Computed values

1. adsorbed CH<sub>3</sub>CH<sub>2</sub>OH on Ru(0001) bearing 1.3 preadsorbed 2,3-dimethylbutadiene (dmbd) molecules per nm², 1.59 nm² cell, dmbd: 2,3-dimethylbutadiene: rev-vdW-DF2 shortest bond from adsorbate O to surface Ru 2.34 Å, longest C-H bond length within the adsorbate 1.11 Å, C-C bond length within the adsorbate 1.51 Å, C-O bond length within the adsorbate 1.46 Å, O-H bond length within the adsorbate 0.99 Å